Within RPBE//r2SCAN+rVV10, the reaction O-H* + SiH3(NiPr2) → O-SiH3* + HNiPr2 (first ligand exchange) on 4H-SiC(0001) slab whose top Si atoms each carry one OH (in-plane supercell area 0.98 nm²) (remark: r2SCAN+rVV10 missed its lab check on barriers; a higher saddle may lie on the way; a lower path may exist; on the hexagonally stacked one of this polytype's two terraces; the by-product is still bonded) is found to have an activation energy of the reverse reaction starting from the adsorbed products of 0.17 eV.

Within LDA, antipolar Pbca-ZrO$_2$ with 6.25% of the host cations replaced by lanthanum and 6.25% by vanadium (fully relaxed, single Zr$_{28}$La$_2$V$_2$O$_{64}$ SQS) (remark: not checked against measurements) is found to have a total energy relative to monoclinic of 21.4 meV per formula unit.

Within RPBE on r2SCAN geometries, solute La atoms in trigonal diniobium nitride in No. 162 (chemical potentials bounded by the elemental phases or spontaneous vacancy formation, competing compounds not considered) (remark: the same calculation in r2SCAN missed its lab check) is found to have a Q (V_Nb mechanism, equilibrium, Nb-rich, from the most stable site) of 5.34 eV and an equilibrium activation energy Q for diffusion via Nb vacancies in the N-rich limit, measured from its lowest-energy site of 4.13 eV.

The reaction CH3* + H* → CH4(g) (recombinative desorption) at two bonded surface atoms (Ga-CH3 and N-H) on otherwise clean GaN(10$\bar{1}$0) having one scandium atom in the nearest like top site not bonded to the site (in-plane supercell area 1.32 nm²) was studied in r2SCAN+rVV10 (remark: this method missed its lab check on barriers), where its forward reaction barrier, E$_a$,fwd equals 2.44 eV and its activation energy of the reverse reaction starting from the adsorbed products equals 1.27 eV.

Within r2SCAN+rVV10, Zn$_{0.67}$Mg$_{0.33}$O in the NaCl (B1) structure with 4.17% gallium on the metal sites and compensating metal vacancies on 2.08% of them (fully relaxed, single Zn$_{29}$Mg$_{16}$Ga$_2$O$_{48}$ SQS) is found to have an effective coordination number of zinc of 5.9, a mean Zn bond length of 2.121 Å, an effective coordination number of magnesium of 5.9, a mean Mg bond length of 2.100 Å, an effective coordination number of gallium of 5.8 and a mean Ga bond length of 2.007 Å.

Within r2SCAN, Ga_As near the Al$_2$O$_3$/cation-terminated In$_{0.5}$Ga$_{0.5}$As(001) interface (0.7 Å into the In0.5Ga0.5As from interface 2, the lower cation-terminated (001) face of In0.5Ga0.5As against Al2O3, at a site bonded to 2 Ga + 2 In, Fermi level at the VBM of In0.5Ga0.5As, against α-Ga and grey As) (remark: one site in one model; includes a wider rearrangement of the stack; the defect moves or rebonds away from this site; not converged with the cell's size; not checked against measurements) is found to have an E$_{form}$(q = +2) of 0.75 eV and an E$_{form}$(q = +1) of 1.11 eV.

Si dopant at the fcc-Al Σ19[1$\bar{1}$0](331) STGB (solute on the Al site 1.3 Å away from the interface plane, boundary area of 0.87 nm² per solute atom) was studied in r2SCAN (remark: this method missed its lab check), where its E$_{seg}$ relative to a substitutional site in bulk Al (negative if bound) equals -0.34 eV.

The ligand transfer F* + SiCl2(CH3)2 → Cl* + SiFCl(CH3)2, which hands Cl to a top Pb atom (originally bonded to 7 F) on β-PbF$_2$ (111) surface (1.35 nm² slab cell) was studied in ωB97M-V//r2SCAN+rVV10 (remark: r2SCAN+rVV10 missed its lab check on barriers; a barrierless path may exist; a lower path may exist), where its E$_{TS}$ − E$_{IS}$ equals 0.19 eV and its E$_{TS}$ − E$_{separated}$ reactants equals -0.30 eV.

Within r2SCAN, an O atom (bonded to 1 Ga and 2 Zn; 3.57 Å from the defect) at interstitial H (charge -1; as a hydroxyl; nearest metals Zn at 2.4 Å, Zn at 2.4 Å, Ga at 2.8 Å, In at 2.9 Å and Ga at 3.0 Å) in a-InGaZnO (In:Ga:Zn = 2:1:1) (remark: not checked against measurements; a learned potential made the glass; it may ionize in a larger cell; metals trap two of the electrons, and in HSE06 such forms are almost never as stable as charge +1; without the cell's charged background, about 0.2 eV higher per unit of positive charge; with the core hole its sign may differ) is found to have an initial-state O 1s binding energy relative to the average for oxygen in the defect-free film of -0.48 eV and an initial-state O 1s core-level shift (CLS) from the same atom's binding energy in the pristine structure of -0.14 eV.

Within rev-vdW-DF2, crystalline Cr(C$_4$H$_6$)(CO)$_4$ in which C$_4$H$_6$ corresponds to SMILES C=CC=C (molecular solid, space group: P$\bar{1}$, formula units per primitive cell: 2) (remark: this method missed its lab check on differences between like compounds; probably too high, as the crystal has no thermal expansion or disorder) is found to have a S$_{gas}$ − S$_{solid}$ at 298 K and 1 bar of 204 J/(mol K).

Within r2SCAN, a near-interface P–H complex (P on the Si site) in Si$_4$O$_5$N$_2$/Si(001) (3.5 Å from interface 1 on the Si side) (remark: one site in one model; its depth differs with its charge; not checked against measurements) is found to have a passivation energy E$_{pass}$ vs. molecular H$_2$ (E$_F$ = E$_v$ + E$_g$/2 of Si, exothermic if negative) of 0.57 eV.

The reaction O-AlMeCl* + H2O → O-AlCl(OH)* + CH4 (co-reactant's ligand exchange; following O-H* + AlMe2Cl → O-AlMeCl* + CH4; the grafted Al is bonded to two O and one OH of the surface) on hydroxylated monoclinic HfO2(001), with 7.6 bridging OH per nm² (1.06 nm² cell) was studied in HSE06-D3(BJ)//r2SCAN+rVV10 (remark: not checked against measurements), where its binding energy of the reactant to the surface (negative if bound) equals -1.02 eV, its ΔE$_{rxn}$ (separated reactants → separated products) equals -1.47 eV, its energy of the separated products relative to the separated reactants for the best site identified equals -1.88 eV, its relative energy of the adsorbed product state before desorption (separated reactants = 0) equals -1.75 eV and its volatile by-product desorption energy equals 0.28 eV.

A C atom (in C2H6Pt; bonded to 3 H and Pt) of reacted Pt(MeCp)Me3 (split into C2H6Pt (on Ni and Si), C6H7 (on Ni and Si) and CH3 (on Si)) on clean NiSi(010) (Pnma setting, b the shortest axis) (surface coverage 0.89 nm⁻²) was studied in PBEsol ΔSCF on r2SCAN+rVV10 geometries (remark: not checked against measurements; the thin slab distorts; the surface is metastable, as it has a lower form; other products may be lower), where its C 1s XPS chemical shift vs. C bonded to 3 H and Pt in gas-phase (MeCp)PtMe3 (adsorbate-free surface work function added) equals -1.12 eV.

a free-standing Hf$_{0.5}$Zr$_{0.5}$O$_2$ slab (parent phase: polar orthorhombic Pca21, orientation: (101), cation layers: 8) (3 HF adsorbed for every 37 Å² of each face, alternately stacked Hf and Zr planes, polar direction parallel to c) was studied in PBEsol on r2SCAN+rVV10 geometries (remark: not checked against measurements; it may have no barrier to the lower form; sensitive to the arrangement of H; only metastable), where its E$_{vac}$(P+ face) − E$_{vac}$(P− face) equals -2.29 eV.

Within PBEsol, the 8-formula-unit SrZrO$_3$ perovskite supercell with 1 Si substituted for Zr (R$\bar{3}$, fully optimized at zero pressure, pseudocubic axes ordered a ≤ b ≤ c, single-domain fixed-cell response at 0 K) (remark: the same calculation in r2SCAN+rVV10 missed its lab check) is found to have an average static permittivity ⟨ε$_s$⟩ of 51.3, a total (electronic + ionic) dielectric constant along a of 51.3, a static κ along the b axis of 51.3 and a c-axis static dielectric constant of 51.3.

the reaction Al(CH3)2Cl* → Al(CH3)Cl* + CH3* on Al/Sc-terminated Al3Sc(111) precovered with 2.5 Me-amd per nm² (2.03 nm² cell, Me-amd: N,N'-dimethylacetamidinate) was studied in rev-vdW-DF2 (remark: this method missed its lab check on clean surfaces' barriers; the layer rearranges into a higher form than its reference, and a lower one may exist; it binds differently on the clean surface; the clean surface's cell may differ in width), where its coverage-induced shift of the transition-state energy from its clean-surface value, both relative to the gas phase equals 0.50 eV.